Computed values

amorphous InGaZnO4 of low density (5.24 g/cm³), O atom (bonded to 4 In; 3.27 Å from the defect) at an O vacancy holding two H (charge +2; as one H on metal and a hydroxyl; the missing O was bonded to 2 In and 2 Zn; nearest metals In at 2.0 Å, In at 2.2 Å, Zn at 2.2 Å, Zn at 2.3 Å and Ga at 3.4 Å) by HSE06 on r2SCAN geometries (remark: such values missed their lab check; a learned potential made the glass; the sign means little, as η is near 1) -> quadrupole coupling C_Q of ¹⁷O 2.48 MHz